Calculated properties

A defect pair of an Al-on-Zr substitution and interstitial H (Al_Zr–H_i) in monoclinic zirconium(IV) oxide (charge -1, spin 1/2, about C1 symmetry, nucleus: Zr with 7 O at 2.07 to 2.32 Å, 3.32 Å from the atom with the most spin) was studied in DD-PBE0 on HSE06 geometries (remark: this charge is never the stable one), where its net spin on the atom (in its Voronoi cell) equals 0.078 electrons.

Within r2SCAN on HSE06 geometries, Ir on Hf's site in monoclinic HfO2 (P21/c) (charge 0, spin 1/2, about C1 symmetry, nucleus: Hf with 7 O at 2.05 to 2.29 Å, 3.35 Å from the atom with the most spin) is found to have a net spin on the atom (in its Voronoi cell) of 0.001 electrons.

Within r2SCAN on HSE06 geometries, a defect pair of an Al-on-Si substitution and an Al-on-Si substitution (Al_Si–Al_Si) in 4H-carborundum (4H polytype, charge -1, spin 1/2, on the hexagonal site of Si and the hexagonal site of Si, about Cs symmetry, nucleus: Si with 4 C at 1.87 to 1.90 Å, 4.77 Å from the atom with the most spin, mean of 2 alike) is found to have a net spin on the atom (in its Voronoi cell) of 0.008 electrons.

A Bi-on-La substitution (Bi_La) in A-lanthanum sesquioxide (charge +1, spin 1/2, about C3v symmetry, nucleus: La with 7 O at 2.37 to 2.77 Å, 4.67 Å from the atom with the most spin, mean of 3 alike) was studied in HSE (remark: this charge is never the stable one), where its net spin on the atom (in its Voronoi cell) equals 0.000 electrons.

Within HSE, a defect pair of a substitutional In dopant and interstitial Cr (In_Si–Cr_i) in diamond cubic elemental silicon (Fd-3m) (charge 0, spin 5/2, about C3v symmetry, nucleus: In with 4 Si at 2.45 to 2.60 Å and 1 Cr at 2.64 Å, part of the defect, 2.64 Å from the atom with the most spin) is found to have a net spin on the atom (in its Voronoi cell) of 0.051 electrons, a net s spin on the atom (in its PAW sphere) of -0.003 electrons, a net p spin on the atom (in its PAW sphere) of 0.032 electrons and a net d spin on the atom (in its PAW sphere) of 0.011 electrons.

Within r2SCAN on HSE06 geometries, a defect pair of a Sr-on-Hf substitution and a Sr-on-Hf substitution (Sr_Hf–Sr_Hf) in hafnium zirconate (Pc) (polar orthorhombic phase, Hf and Zr in alternate (001) planes, charge -1, spin 1/2, about C1 symmetry, nucleus: Sr with 8 O at 2.22 to 2.70 Å, part of the defect, 2.28 Å from the atom with the most spin) (remark: this charge is never the stable one) is found to have a net spin on the atom (in its Voronoi cell) of 0.025 electrons.